Computed values

Formula; Space group; Method; Computed electronic band gap [eV]
Ni2Cu7; P-31m, No. 162; DFT-HSE06; 0.00
Ge4N4SO; Cm, No. 8; DFT-HSE06; 4.15